DFT results

[rev-vdW-DF2] reaction Ir(C2H4)2(acac)* → Ir(C2H4)2* + acac* on Ir(111) precovered with 7.4 Si per nm², 1.61 nm² cell, acac: acetylacetonate (remark: this method missed its lab check on clean surfaces' barriers; the clean surface's value is doubtful): change in apparent activation energy relative to the clean surface, both measured from the gas phase = -0.81 eV
[RPBE//rev-vdW-DF2] the reaction Ru(dmpd)2* → Ru(CH3C(CH)CHC(CH2)CH3)(dmpd)* + H* on Ru(10-15) precovered with 11.8 H per nm², 1.69 nm² cell, dmpd: 2,4-dimethylpentadienyl (remark: it binds differently on the clean surface): change in apparent activation energy relative to the clean surface, both measured from the gas phase = 2.54 eV
[r2SCAN+rVV10//rev-vdW-DF2] reaction MoO2(acac)2* → MoO(acac)2* + O* on Mo(110) precovered with 9.1 O per nm², 1.75 nm² cell, acac: acetylacetonate (remark: the same calculation in rev-vdW-DF2 missed its lab check on clean surfaces' barriers; the saddle is mainly another motion than the bond's breaking; it binds differently on the clean surface): change in apparent activation energy relative to the clean surface, both measured from the gas phase = 1.16 eV
[rev-vdW-DF2] the reaction Rh(cod)(Cp)* + O* → Rh(cyclo[CH2CH2CHCHCH2CHCHCH])(Cp)* + OH* on Rh(211) precovered with 7.9 O per nm², 1.78 nm² cell, cod: 1,5-cyclooctadiene (remark: this method missed its lab check on clean surfaces' barriers; the barrier may be too high, as the path starts above the reactants' lowest state; the layer rearranges into a higher form than its reference, and a lower one may exist; the clean surface's cell may differ in width; it binds differently on the clean surface): change in apparent activation energy relative to the clean surface, both measured from the gas phase = 2.81 eV